Calculated properties

Compound & System & Theory & Remark & Result \\
\hline
bare tungsten(110) & reaction Ru(tmm)(CO)3 → C7H5O3Ru* + H* (by C-H scission; Ru(tmm)(CO)3 = tricarbonyl(trimethylenemethane)ruthenium) at a full inhibitor layer of aniline (bound by aniline → C6H6N* + ½ H2; 2.0 per nm²), less one molecule per cell,, 1.48 nm² cell & optB88-vdW//r2SCAN+rVV10 & not checked against measurements & ΔE‡ relative to the separated reactants -4.79 eV; energy barrier with respect to the adsorbed state 0.40 eV; increase in TS energy caused by the inhibitor, relative to the uninhibited surface, each at its best site -0.21 eV; reaction energy from the separated reactants to the adsorbed products -5.78 eV \\
methylated a-SiO$_2$ slab modeling SiOCH, bearing 2.8 Si-CH$_3$ groups and 1.4 OH groups per nm² & reaction O-H* + Ru(PhEt)(Et-chd) → O-Ru(PhEt)(Et-chd·H)* (Ru(PhEt)(Et-chd) = (1-ethyl-1,4-cyclohexadiene)(ethylbenzene)ruthenium) at a full inhibitor layer of (dimethylamino)trimethylsilane (bound by SiMe3(NMe2) + H* → SiC3H9* + C2H7N; 0.7 per nm²), 1.45 nm² cell & optB88-vdW//r2SCAN+rVV10 & not checked against measurements; a spectator ligand has slipped on or left its metal; one patch of a glass that a learned potential made; the slab may have a lower form & ΔE‡ relative to the separated reactants 0.89 eV; increase in TS energy caused by the inhibitor, relative to the uninhibited surface, each at its best site 0.72 eV \\
amorphous Ta2O5 with 4.7 OH per nm², carrying the product of O-H* + Ru(EtCp)2 → O-Ru(EtCp)* + EtCpH & reaction Ru(EtCp)* + H2 → RuH* + EtCpH, 1.27 nm² cell & ωB97M-V//r2SCAN+rVV10 & not checked against measurements; a lower path may exist; one patch of a glass that a learned potential made; the saddle covers only part of the step; the slab has a lower form & ΔE‡ relative to the separated reactants 1.04 eV \\
Cu$_2$O(100) with 5.6×10¹⁴ cm⁻² bridging OH (copper native oxide model) & reaction Ru(EtCp)2 → C14H17Ru* + H* (by C-H scission, and then H2O leaves to the gas; Ru(EtCp)2 = bis(ethylcyclopentadienyl)ruthenium) at a full inhibitor layer of acetic acid (bound by AcOH + OH* → C2H3O2* + H2O; 5.6 per nm²), less one molecule per cell,, 1.43 nm² cell & r2SCAN+rVV10 & not checked against measurements & ΔE‡ relative to the separated reactants 0.79 eV; energy barrier with respect to the adsorbed state 1.54 eV; increase in TS energy caused by the inhibitor, relative to the uninhibited surface, each at its best site 0.28 eV; reaction energy from the separated reactants to the adsorbed products 0.33 eV; overall reaction energy, separated reactants to separated products 1.25 eV \\
bare molybdenum(110) & reaction [C6H5N]H* + MoO2Cl2 → [C6H5N]MoO2Cl* + HCl at a full inhibitor layer of aniline (bound by aniline → C6H6N* + ½ H2; 2.6 per nm²), 1.54 nm² cell & r2SCAN+rVV10 & not checked against measurements & ΔE‡ relative to the separated reactants 0.45 eV; reaction energy from the separated reactants to the adsorbed products -0.53 eV; overall reaction energy, separated reactants to separated products 0.08 eV \\
non-crystalline HfO$_2$ with 6.7 surface OH groups per square nanometer & reaction [C4H9S]* + HfCp2Cl2 → Cl* + [C4H9S]Hf(C5H5)2Cl (HfCp2Cl2 = dichlorobis(cyclopentadienyl)hafnium) at a full inhibitor layer of butanethiol (bound by BuSH + OH* → C4H9S* + H2O; 3.3 per nm²), less one molecule per cell,, 1.19 nm² cell & r2SCAN+rVV10 & not checked against measurements; from a constrained structure, not a true saddle; one patch of a glass that a learned potential made; the constraint may raise the top; the products lie above the transition state & ΔE‡ relative to the separated reactants 0.15 eV \\
7 at.% F-doped silica glass (SiOF) modeled as Si$_{36}$F$_8$O$_{68}$ & reaction Si-F + NH3 → Si-NH2 + HF of one molecule with one Si-F bond, mean over 3 typical bonds & PBE0-D3(BJ) on r2SCAN+rVV10 geometries & barely checked against measurements; the glass is a bond-switching model; probably about 0.2 eV too low, to judge by coupled cluster on molecules & ΔE‡ (relative to the separated gas molecule and glass) 0.90 eV; transition-state energy above the molecule's lowest state beside the bond 1.31 eV \\
amorphous Al2O3 with 7.2 OH per nm² & reaction BCl3 → BCl2* + Cl*, 1.11 nm² cell & optB88-vdW//r2SCAN+rVV10 & r2SCAN+rVV10 missed its lab check on barriers; one patch of a glass that a learned potential made; other bonds change too; the slab has a lower form & ΔE‡ relative to the separated reactants -1.32 eV \\